We ran ωB97M-V//r2SCAN+rVV10 on acetone adsorbed on amorphous SiO2 with 4.1 Si-CH3 per nm² (coverage 0.69 per nm², intact) (remark: not checked against measurements; one small patch, and a learned potential made the glass; at best metastable, as a reacted form is lower in r2SCAN+rVV10) and found that its adsorption energy (negative if bound) is -0.56 eV.